First-principles data

r²SCAN+rVV10 gives Fm-3m Al(100) on P-3m1 Nd2O2Se(01-11) (remark: this method failed a lab check: work of separation) a work of separation (WoS) of 0.911 J/m2.
r²SCAN+rVV10 predicts that Cs₂PtCl₆ (100) [Fm-3m]/AgInSe₂ (110) [I-42d], fit 2 has a work of separation (WoS) of 0.231 J/m2, a smallest cross-interface atomic separation of 2.63 Å and an interfacial dipole of -1.33 eV.
r²SCAN+rVV10 predicts that ZnPtF₆ (01-12) [R-3]/LaAlO₃ (10-14) [R-3c] has a work of separation (WoS) of 1.41 J/m2, a smallest cross-interface atomic separation of 1.89 Å and an interfacial dipole of 1.59 eV.
r²SCAN+rVV10 gives Ti₅Al₂C₃ (0001) [R-3m]/C (0001) [P6₃/mmc] a work of separation (WoS) of 2.34 J/m2, a smallest cross-interface atomic separation of 2.21 Å and a contact potential of 0.476 eV.
r²SCAN+rVV10 predicts that Sb₂Te (0001) [P-3m1]/BaNbO₃ (111) [Pm-3m] has a work of separation (WoS) of 1.80 J/m2, a smallest cross-interface atomic separation of 2.68 Å and a contact potential of 0.467 eV.
r²SCAN+rVV10 predicts that InGaAs₂ (100) [P-4m2] [zincblende (110)]/CuInSe₂ (110) [I-42d] has a work of separation (WoS) of 1.27 J/m2, a smallest cross-interface atomic separation of 2.35 Å and an interfacial dipole of -0.313 eV.
r²SCAN+rVV10 gives P21/c SrNb2O6(011) on Pnma Cd2GeAs4(100) a work of separation (WoS) of 0.584 J/m2, a smallest cross-interface atomic separation of 1.90 Å and an interfacial dipole of -2.63 eV.
r²SCAN+rVV10 gives P6/mmm CoSn(0001) on Fm-3m Cu(111) a work of separation (WoS) of 3.25 J/m2, a smallest cross-interface atomic separation of 2.33 Å and a contact potential of -0.188 eV.
r²SCAN+rVV10 gives Pm-3m TmTl(100) on P-42m AgIn5Se8(001) (remark: this method failed a lab check: work of separation) a work of separation (WoS) of 3.35 J/m2.
r²SCAN+rVV10 gives CaZnF₄ (001) [I4₁/a]/KBr (100) [Fm-3m] a work of separation (WoS) of 0.328 J/m2, a smallest cross-interface atomic separation of 2.59 Å and an interfacial dipole of 1.24 eV.
r²SCAN+rVV10 gives BaAg₅ (0001) [P6/mmm]/Ni₃Se₂ (10-11) [R32] a work of separation (WoS) of 1.45 J/m2, a smallest cross-interface atomic separation of 2.60 Å and a contact potential of -1.69 eV.
r²SCAN+rVV10 predicts that Cu (110) [Fm-3m]/Lu₂O₃ (110) [Ia-3] (remark: this method failed a lab check: work of separation) has a work of separation (WoS) of 1.80 J/m2.
r²SCAN+rVV10 gives P63/mmc C(0001) on Fm-3m SnF3(100) (remark: this method failed a lab check: work of separation) a work of separation (WoS) of 0.174 J/m2.
r²SCAN+rVV10 gives Ca(111) on Ti2N(111) (anti-rutile structure) an interfacial cleavage energy of 1.46 J/m2, a work of adhesion Wad (at most 2γ_metal) of 1.12 J/m2, a contact angle of 0 deg and an interfacial separation of 2.55 Å.
r²SCAN+rVV10 gives InAs (110) [F-43m]/CuInS₂ (101) [I-42d] a work of separation (WoS) of 0.857 J/m2, a smallest cross-interface atomic separation of 2.56 Å and an interfacial dipole of -0.562 eV.
r²SCAN+rVV10 predicts that Nb₄AlC₃ (0001) [P6₃/mmc]/Au (111) [Fm-3m] has a work of separation (WoS) of 3.87 J/m2, a smallest cross-interface atomic separation of 2.70 Å and a contact potential of -0.583 eV.